Simulation summary

InGa5P6 in P-4m2 | HSE06 | calculated lowest direct band-gap energy E_dir: 2.213 eV
trigonal Mg₂GeO₄ in P-3m1, in the Mg₂SiO₄ lattice | AM05 | calculated lowest direct band-gap energy E_dir: 3.925 eV; vs lab value: Mg2GeO4 (spinel, Fd-3m): optical gap 5.1 eV (film, spectroscopic ellipsometry)
orthorhombic LaAuOS in Cmme | PBE0 | calculated lowest direct band-gap energy E_dir: 2.401 eV
monoclinic ClF in P2₁/c | B1WC | calculated lowest direct band-gap energy E_dir: 3.671 eV